{"formula": "V3In2Sn5", "sg": "Amm2", "case": "no spin", "xc": "r²SCAN", "volume [Å³/atom]": 24.6}